[r2SCAN+U] NiMn₂O₄ (Imma, No. 74), temperature: 300 K: frequency below which heat is carried (50%) = 80 cm-1, frequency below which heat is carried (90%) = 232 cm-1
[r2SCAN+rVV10 and r2SCAN] wurtzite InP (P63mc): mean longitudinal polar phonon = 42 meV
[r2SCAN+U and HSE06] Ca₂AlVO₅ (Cm, No. 8) (remark: signs depend on the cell's orientation): piezoelectric stress coefficient (e11) = -0.16 C/m², piezoelectric stress coefficient (e12) = -0.53 C/m², piezoelectric stress coefficient (e13) = 0.10 C/m², piezoelectric stress coefficient (e15) = -0.29 C/m², piezoelectric stress coefficient (e24) = 0.22 C/m², piezoelectric stress coefficient (e26) = -0.22 C/m²
[r2SCAN] RhVO₄ (I4₁md, No. 109): energy of formation = -1.8 eV per atom